Computed values

At the GGA-PBE level, a neutral vacancy on the hydrogen sublattice (V_H) (12-fold site) in Sr2H3I in P-3m1, No. 164 (24-atom supercell, elemental reference states) shows an energy of formation of 0.9 eV. At the HSE06 hybrid DFT level, Li8CeO6 in R-3 shows a computed widest band gap in the vicinity of the Fermi level of 4.672 eV and a computed highest occupied to lowest unoccupied eigenvalue gap of 4.672 eV. At the GGA-PBEsol level, a (11-20)-oriented GaAl3N4 surface in P3m1, No. 156 (t_film = 4.7 Å) shows an IP of 5.5 eV. At the GGA-PBE level, a barium atom occupying a rubidium lattice site (Ba_Rb) in RbLuSe2 in R-3m, No. 166 (1-in-7 replacement) shows a computed widest band gap in the vicinity of the Fermi level of 1.884 eV and a computed highest occupied to lowest unoccupied eigenvalue gap of 0.000 eV. At the GGA-PBEsol level, Pd2GeSi in Pmn21, No. 31 shows an average volume per atom of 15 Å3/atom. At the GGA-PBE level, a (11-20)-oriented scandium orthoaluminate surface in R3c, No. 161 (t_film = 5.1 Å) shows an IP of 6.4 eV. According to r²SCAN+rVV10, TiSSe in P63mc, No. 186 (remark: doubtful) has an electronic density of states near the Fermi level (within about 0.2 eV) of 0.135 states/eV per atom. At the GGA-PBEsol level, As substituting for Si (site 1 of 3) in Ni4GeSi3 in Pm (1 in 12) (remark: doubtful: it includes the strain energy of another functional's geometry) shows a substitutional energy of 0.7 eV. At the GGA-PBE level, cubic CsO4Cl shows a cell parameter a of 8.083 Å, a ρ_calc of 2.922 g/cm³ and a shortest interatomic distance d_min of 1.467 Å. Experiment gives it a = 8 Å (H0_5, high-temperature cubic form, above 230 C). Experiment gives CsO4Cl (orthorhombic, Pnma) a density of 3.327 g/cm³ (277 K). At the r²SCAN+rVV10 level, VPtSi in F-43m, No. 216 shows an electronic density of states near the Fermi level (within about 0.4 eV) of 0.666 states/eV per atom, a spin polarisation near the Fermi level of 99.14 % and a maximum local spin moment of 1.112 μ_B. According to MACE-MPA-0 (machine-learned potential), Lu4Pt2CoNiSb4 in R3m, No. 160 has a formation energy from the elements of -1.0 eV/atom. According to GGA-PBE, a neutral lithium-on-niobium antisite defect (Li_Nb) in Li2TaNbO6 in R3, No. 146 (40 atoms per supercell) has a net spin magnetization integrated over the cell of 4 μ_B and a maximum local spin moment of 0.720 μ_B. According to GGA-PBEsol, an aluminum atom occupying a tin lattice site (Al_Sn) in a sheet of NbSnS4 (Al doping level: 16.7%) has a geometric thickness (center to center of the outermost atoms) of 3.120 Å, an avg. dopant–NN distance (6 neighbors) of 2.434 Å and a per-atom area change ΔA/A0 of -1.322 %. According to PBE0, Ru4GeSi3 in R3, No. 146 has a computed widest band gap in the vicinity of the Fermi level of 1.569 eV and a computed highest occupied to lowest unoccupied eigenvalue gap of 1.569 eV. According to PBE0@PBE, a sheet of SnPtS4 in C2/m, No. 12 (1-layer-thick film) has an EA of 4.3 eV. At the GGA-PBE level, a (001)-oriented tellurium surface in Pm-3m, No. 221 (t_film = 12.8 Å) shows an electronic density of states near the Fermi level (within about 0.2 eV) of 0.572 states/eV per atom. According to PET-OMat-S (machine-learned potential), a (11-20)-oriented YInTeSe surface in R3m, No. 160 (t_film = 4.2 Å) has a specific surface energy of 0.3 J/m2. According to r2SCAN meta-GGA, Mo5Ge3 in I4/mcm, No. 140 has an electronic density of states near the Fermi level (within about 0.4 eV) of 0.608 states/eV per atom. According to GGA-PBE, a (0001)-oriented Sr3CrN3 surface in P63/m, No. 176 (t_film = 5.3 Å) (remark: doubtful) has a specific surface energy of 0.6 J/m2. At the GGA-PBEsol level, a sheet of C2P2Te shows a computed bandgap of 0.0 eV. At the GGA-PBEsol level, a neutral vacancy on the gallium sublattice (V_Ga) (next to 3 C and 1 O) in Ga2CO in P3m1, No. 156 (36-atom supercell, elemental reference states) shows an energy of formation of 4.9 eV. At the r2SCAN meta-GGA level, a (100)-oriented Ti3MoSi2C6 surface in C2, No. 5 (t_film = 4.8 Å) shows a workfunction of 4.2 eV. At the r2SCAN meta-GGA level, a (11-20)-oriented Sn4GeSeTe4 surface in R3m, No. 160 (t_film = 6.5 Å) shows a specific surface energy of 0.3 J/m2. At the GGA-PBEsol level, TiNbCN in P3m1 shows an electronic density of states near the Fermi level (within about 0.4 eV) of 0.648 states/eV per atom.